Relaxed structures from a DFT study of these cases:
- Ni in place of one Ti atom 1.0 Å below the Si-terminated C49-TiSi2(021) surface; axes a < c < b
- Ni in place of one Ti atom 1.3 Å below the Si-terminated C49-TiSi2(021) surface; axes a < c < b
- Ni in place of one Ti atom 4.2 Å below the Si-terminated C49-TiSi2(021) surface; axes a < c < b
- Ni in place of one Ti atom 4.5 Å below the Si-terminated C49-TiSi2(021) surface; axes a < c < b

They can include metastable forms, forms that only their symmetry keeps from distorting, and reference structures, such as a clean host or a free molecule. Many lattices were held, and may come from another functional. Learned potentials proposed many of the starting structures, and made any amorphous part.

A slab (1 Ni, 48 Si and 23 Ti atoms), relaxed in rev-vdW-DF2 with the first 24 atoms held:
72
Lattice="9.3262 0 0 -3.2944 8.7249 0 0 0 25.3" pbc="T T F"
Si 5.663 0.383 5.5
Si 7.674 3.291 5.5
Si 0.358 6.2 5.5
Si 3.088 2.163 5.871
Si 5.099 5.072 5.871
Si -2.217 7.98 5.871
Ti 8.273 0.728 6.526
Ti 0.958 3.636 6.526
Ti 2.968 6.545 6.526
Ti 5.544 2.615 6.798
Ti -1.771 5.523 6.798
Ti 0.239 8.431 6.798
Si 1.403 1.179 7.454
Si 3.414 4.087 7.454
Si 5.425 6.996 7.454
Si 6.144 0.051 7.824
Si 8.154 2.959 7.824
Si 0.839 5.868 7.824
Si 4.296 1.328 8.66
Si 6.307 4.237 8.66
Si -1.009 7.145 8.66
Si 9.037 0.2 9.031
Si 1.721 3.109 9.031
Si 3.732 6.017 9.031
Ti 6.914 1.671 9.698
Ti -0.402 4.576 9.708
Ti 1.605 7.483 9.698
Ti 2.173 0.648 10.017
Ti 4.183 3.555 10.017
Ti 6.197 6.462 10.009
Si 0.054 2.121 10.635
Si 2.056 5.017 10.635
Si 4.065 7.936 10.622
Si 4.768 1.002 10.983
Si 6.788 3.906 10.99
Si -0.53 6.811 10.99
Si 2.943 2.264 11.89
Si 4.961 5.168 11.872
Si -2.356 8.076 11.872
Si 7.681 1.159 12.21
Si 0.361 4.049 12.24
Si 2.355 6.946 12.21
Ti 5.542 2.614 12.85
Ti -1.761 5.516 12.864
Ti 0.239 8.434 12.85
Ti 4.832 7.405 13.103
Ti 0.791 1.581 13.171
Ti 2.821 4.518 13.171
Si 5.973 0.169 13.7
Si 8.008 3.056 13.84
Si 0.696 5.97 13.841
Si 3.491 1.885 14.239
Si 5.486 4.813 14.213
Si -1.838 7.708 14.213
Si 8.871 0.204 15.049
Si 1.619 3.179 15.017
Si 3.668 6.17 15.048
Si 6.254 2.128 15.436
Si 0.946 7.939 15.435
Si -0.996 4.987 15.519
Ni 3.237 8.509 15.87
Ti 2.122 0.643 16.01
Ti 4.169 3.605 16.01
Ti 6.179 6.474 16
Ti -0.522 2.473 16.308
Ti 1.523 5.431 16.308
Si 4.614 1.109 17.023
Si 6.706 3.929 17.032
Si -0.58 6.881 17.032
Si 1.86 3.012 17.341
Si 3.826 6.525 17.377
Si 5.302 8.655 17.378

A slab (1 Ni, 48 Si and 23 Ti atoms), relaxed in rev-vdW-DF2 with the first 24 atoms held:
72
Lattice="9.3262 0 0 -3.2944 8.7249 0 0 0 25.3" pbc="T T F"
Si 5.663 0.383 5.5
Si 7.674 3.291 5.5
Si 0.358 6.2 5.5
Si 3.088 2.163 5.871
Si 5.099 5.072 5.871
Si -2.217 7.98 5.871
Ti 8.273 0.728 6.526
Ti 0.958 3.636 6.526
Ti 2.968 6.545 6.526
Ti 5.544 2.615 6.798
Ti -1.771 5.523 6.798
Ti 0.239 8.431 6.798
Si 1.403 1.179 7.454
Si 3.414 4.087 7.454
Si 5.425 6.996 7.454
Si 6.144 0.051 7.824
Si 8.154 2.959 7.824
Si 0.839 5.868 7.824
Si 4.296 1.328 8.66
Si 6.307 4.237 8.66
Si -1.009 7.145 8.66
Si 9.037 0.2 9.031
Si 1.721 3.109 9.031
Si 3.732 6.017 9.031
Ti 6.916 1.666 9.705
Ti -0.402 4.576 9.697
Ti 1.611 7.483 9.706
Ti 2.173 0.645 10.005
Ti 4.182 3.554 9.999
Ti 6.2 6.466 10.005
Si 0.049 2.114 10.639
Si 2.055 5.027 10.631
Si 4.072 7.932 10.635
Si 4.776 0.99 10.988
Si 6.79 3.905 10.987
Si -0.528 6.81 10.993
Si 2.952 2.262 11.862
Si 4.959 5.17 11.853
Si -2.339 8.064 11.89
Si 7.675 1.133 12.23
Si 0.348 4.06 12.221
Si 2.362 6.963 12.227
Ti 5.553 2.599 12.835
Ti -1.786 5.527 12.842
Ti 0.233 8.436 12.855
Ti 0.812 1.586 13.143
Ti 2.818 4.506 13.131
Ti 4.835 7.407 13.165
Si 5.989 0.144 13.828
Si 7.995 3.071 13.813
Si 0.663 5.995 13.832
Si 3.499 1.907 14.188
Si 5.443 4.77 14.165
Si -1.861 7.697 14.267
Si 1.626 3.202 14.986
Si 3.605 6.065 15.019
Si 8.936 0.316 15.05
Si 6.298 2.076 15.485
Si -1.005 4.97 15.451
Si 0.951 7.923 15.492
Ni 6.3 6.179 15.749
Ti 2.179 0.763 15.981
Ti 4.136 3.558 16.021
Ti -0.531 2.562 16.256
Ti 1.419 5.44 16.268
Ti 3.55 8.263 16.266
Si 4.717 1.032 17.026
Si 6.607 3.959 17.028
Si -0.878 6.96 17.006
Si 1.819 3.066 17.308
Si 4.184 5.884 17.305
Si 6.153 8.233 17.263

A slab (1 Ni, 48 Si and 23 Ti atoms), relaxed in rev-vdW-DF2 with the first 24 atoms held:
72
Lattice="9.3262 0 0 -3.2944 8.7249 0 0 0 25.3" pbc="T T F"
Si 5.663 0.383 5.5
Si 7.674 3.291 5.5
Si 0.358 6.2 5.5
Si 3.088 2.163 5.871
Si 5.099 5.072 5.871
Si -2.217 7.98 5.871
Ti 8.273 0.728 6.526
Ti 0.958 3.636 6.526
Ti 2.968 6.545 6.526
Ti 5.544 2.615 6.798
Ti -1.771 5.523 6.798
Ti 0.239 8.431 6.798
Si 1.403 1.179 7.454
Si 3.414 4.087 7.454
Si 5.425 6.996 7.454
Si 6.144 0.051 7.824
Si 8.154 2.959 7.824
Si 0.839 5.868 7.824
Si 4.296 1.328 8.66
Si 6.307 4.237 8.66
Si -1.009 7.145 8.66
Si 9.037 0.2 9.031
Si 1.721 3.109 9.031
Si 3.732 6.017 9.031
Ti 6.911 1.668 9.699
Ti -0.404 4.573 9.707
Ti 1.611 7.493 9.701
Ti 2.177 0.65 9.997
Ti 4.185 3.562 10.007
Ti 6.19 6.455 10.008
Si 0.048 2.108 10.633
Si 2.062 5.032 10.636
Si 4.072 7.926 10.633
Si 4.781 1.008 10.998
Si 6.779 3.899 10.985
Si -0.517 6.817 10.98
Si 2.943 2.28 11.853
Si 4.992 5.139 11.938
Si -2.343 8.065 11.856
Si 7.663 1.132 12.22
Si 0.359 4.057 12.219
Si 2.353 6.971 12.228
Ti -1.774 5.519 12.812
Ti 0.209 8.458 12.831
Ti 5.552 2.644 12.875
Ti 0.814 1.568 13.138
Ti 2.808 4.524 13.148
Ti 4.829 7.397 13.14
Si 5.967 0.144 13.826
Si 8.008 3.036 13.786
Si 0.643 6.013 13.798
Si 3.481 1.927 14.175
Si -1.932 7.671 14.23
Si 5.64 4.937 14.396
Si 8.854 0.308 14.986
Si 1.604 3.203 14.975
Si 3.656 6.051 15.092
Si -1.102 4.99 15.368
Si 0.943 7.945 15.436
Si 6.284 2.078 15.472
Ti 2.138 0.761 15.971
Ti 4.13 3.556 16.009
Ti -0.542 2.555 16.246
Ti 1.368 5.443 16.179
Ti 3.466 8.275 16.283
Si -1.55 7.003 16.683
Ni 5.626 5.938 16.753
Si 4.692 1.041 17.016
Si 6.673 3.897 17.088
Si 1.807 3.092 17.305
Si 5.899 8.47 17.292
Si 3.496 5.759 17.49

A slab (1 Ni, 48 Si and 23 Ti atoms), relaxed in rev-vdW-DF2 with the first 24 atoms held:
72
Lattice="9.3262 0 0 -3.2944 8.7249 0 0 0 25.3" pbc="T T F"
Si 5.663 0.383 5.5
Si 7.674 3.291 5.5
Si 0.358 6.2 5.5
Si 3.088 2.163 5.871
Si 5.099 5.072 5.871
Si -2.217 7.98 5.871
Ti 8.273 0.728 6.526
Ti 0.958 3.636 6.526
Ti 2.968 6.545 6.526
Ti 5.544 2.615 6.798
Ti -1.771 5.523 6.798
Ti 0.239 8.431 6.798
Si 1.403 1.179 7.454
Si 3.414 4.087 7.454
Si 5.425 6.996 7.454
Si 6.144 0.051 7.824
Si 8.154 2.959 7.824
Si 0.839 5.868 7.824
Si 4.296 1.328 8.66
Si 6.307 4.237 8.66
Si -1.009 7.145 8.66
Si 9.037 0.2 9.031
Si 1.721 3.109 9.031
Si 3.732 6.017 9.031
Ti 6.923 1.648 9.716
Ti -0.417 4.587 9.694
Ti 1.63 7.483 9.715
Ti 2.171 0.641 10.011
Ti 4.189 3.56 10.012
Ti 6.201 6.459 9.983
Si 0.046 2.118 10.632
Si 2.055 5.025 10.632
Si 4.105 7.907 10.695
Si 4.776 0.996 10.988
Si 6.748 3.919 10.981
Si -0.557 6.844 10.98
Si 2.951 2.258 11.856
Si 4.956 5.3 11.904
Si -2.48 8.034 11.903
Si 7.65 1.178 12.235
Si 0.337 4.065 12.212
Si 2.321 6.968 12.233
Ti 5.531 2.625 12.843
Ti -1.768 5.52 12.826
Ti 0.224 8.44 12.842
Ti 0.81 1.609 13.12
Ti 2.802 4.491 13.12
Ni 4.372 7.71 13.25
Si 7.982 3.077 13.817
Si 0.667 5.987 13.818
Si 5.861 0.245 13.865
Si 3.449 1.914 14.197
Si 5.519 4.801 14.207
Si -1.816 7.683 14.206
Si 8.881 0.242 14.913
Si 3.636 6.143 14.918
Si 1.594 3.195 14.986
Si 6.255 2.138 15.519
Si -1.039 5.015 15.456
Si 0.936 7.933 15.519
Ti 2.073 0.698 15.978
Ti 4.099 3.63 15.979
Ti 6.126 6.51 16.006
Ti -0.553 2.508 16.248
Ti 1.478 5.447 16.249
Ti 3.442 8.365 16.29
Si 6.677 4.021 17.034
Si -0.677 6.873 17.033
Si 4.639 1.091 17.06
Si 9.125 0.144 17.258
Si 1.825 3.035 17.307
Si 3.815 5.952 17.261

A slab (1 Ni, 48 Si and 23 Ti atoms), relaxed in rev-vdW-DF2 with the first 24 atoms held:
72
Lattice="9.3262 0 0 -3.2944 8.7249 0 0 0 25.3" pbc="T T F"
Si 5.663 0.383 5.5
Si 7.674 3.291 5.5
Si 0.358 6.2 5.5
Si 3.088 2.163 5.871
Si 5.099 5.072 5.871
Si -2.217 7.98 5.871
Ti 8.273 0.728 6.526
Ti 0.958 3.636 6.526
Ti 2.968 6.545 6.526
Ti 5.544 2.615 6.798
Ti -1.771 5.523 6.798
Ti 0.239 8.431 6.798
Si 1.403 1.179 7.454
Si 3.414 4.087 7.454
Si 5.425 6.996 7.454
Si 6.144 0.051 7.824
Si 8.154 2.959 7.824
Si 0.839 5.868 7.824
Si 4.296 1.328 8.66
Si 6.307 4.237 8.66
Si -1.009 7.145 8.66
Si 9.037 0.2 9.031
Si 1.721 3.109 9.031
Si 3.732 6.017 9.031
Ti 6.889 1.683 9.684
Ti -0.424 4.595 9.685
Ti 1.61 7.483 9.673
Ti 2.173 0.647 9.984
Ti 4.177 3.56 9.994
Ti 6.187 6.468 9.994
Si 0.03 2.128 10.625
Si 2.044 5.032 10.618
Si 4.056 7.943 10.618
Si 4.733 0.912 11.033
Si 6.769 3.917 10.979
Si -0.465 6.884 11.035
Si 4.926 5.191 11.844
Si 2.959 2.23 11.868
Si -2.326 8.077 11.867
Si 7.64 1.143 12.212
Si 0.345 4.08 12.212
Si 2.235 7.05 12.235
Ti 5.535 2.63 12.834
Ti -1.789 5.525 12.834
Ti 0.795 1.599 13.122
Ti 2.794 4.53 13.117
Ti 4.79 7.419 13.117
Ni 0.431 8.29 13.614
Si 7.997 3.067 13.793
Si 5.995 0.175 13.871
Si 0.67 5.956 13.874
Si 3.498 1.835 14.187
Si 5.456 4.824 14.177
Si -1.771 7.711 14.189
Si 8.964 0.253 14.982
Si 1.647 3.154 14.983
Si 3.596 6.109 14.988
Si 6.284 2.122 15.465
Si -1.052 5.003 15.466
Si 0.986 7.912 15.806
Ti 2.12 0.682 16.025
Ti 4.128 3.594 15.977
Ti 6.135 6.499 15.979
Ti -0.528 2.513 16.266
Ti 1.473 5.388 16.326
Ti 3.52 8.35 16.324
Si 6.683 3.974 17.036
Si 4.733 1.179 17.107
Si -0.716 6.787 17.108
Si 9.184 0.122 17.307
Si 1.846 2.995 17.307
Si 3.863 5.923 17.301

A slab (1 Ni, 48 Si and 23 Ti atoms), relaxed in rev-vdW-DF2 with the first 24 atoms held:
72
Lattice="9.3262 0 0 -3.2944 8.7249 0 0 0 25.3" pbc="T T F"
Si 5.663 0.383 5.5
Si 7.674 3.291 5.5
Si 0.358 6.2 5.5
Si 3.088 2.163 5.871
Si 5.099 5.072 5.871
Si -2.217 7.98 5.871
Ti 8.273 0.728 6.526
Ti 0.958 3.636 6.526
Ti 2.968 6.545 6.526
Ti 5.544 2.615 6.798
Ti -1.771 5.523 6.798
Ti 0.239 8.431 6.798
Si 1.403 1.179 7.454
Si 3.414 4.087 7.454
Si 5.425 6.996 7.454
Si 6.144 0.051 7.824
Si 8.154 2.959 7.824
Si 0.839 5.868 7.824
Si 4.296 1.328 8.66
Si 6.307 4.237 8.66
Si -1.009 7.145 8.66
Si 9.037 0.2 9.031
Si 1.721 3.109 9.031
Si 3.732 6.017 9.031
Ti 6.895 1.68 9.689
Ti -0.42 4.59 9.69
Ti 1.615 7.48 9.677
Ti 2.174 0.645 10.021
Ti 4.172 3.552 10.009
Ti 6.193 6.475 10.01
Si 0.029 2.129 10.629
Si 2.035 5.016 10.612
Si 4.068 7.957 10.612
Si 4.77 0.988 10.997
Si 6.771 3.915 10.987
Si -0.519 6.825 11.003
Si 2.937 2.238 11.897
Si 4.941 5.18 11.864
Si -2.34 8.092 11.899
Si 7.63 1.164 12.217
Si 0.322 4.083 12.218
Si 2.43 6.916 12.178
Ni 0.597 8.201 12.548
Ti 5.505 2.642 12.85
Ti -1.813 5.548 12.85
Ti 0.768 1.616 13.14
Ti 2.787 4.52 13.124
Ti 4.797 7.426 13.124
Si 5.93 0.172 13.78
Si 7.97 3.085 13.802
Si 0.646 6.028 13.778
Si 3.443 1.785 14.201
Si 5.456 4.821 14.212
Si -1.742 7.775 14.204
Si 8.911 0.266 14.981
Si 1.611 3.199 14.98
Si 3.6 6.105 14.978
Si 6.235 2.143 15.454
Si -1.09 5.039 15.455
Si 0.886 7.98 15.563
Ti 4.078 3.622 16.002
Ti 6.09 6.533 16.004
Ti 2.042 0.734 16.058
Ti 1.418 5.491 16.23
Ti 3.404 8.363 16.231
Ti -0.57 2.54 16.252
Si 4.654 1.152 17.036
Si 6.649 3.996 17.019
Si -0.722 6.867 17.038
Si 9.064 0.143 17.303
Si 1.781 3.099 17.302
Si 3.779 5.98 17.298
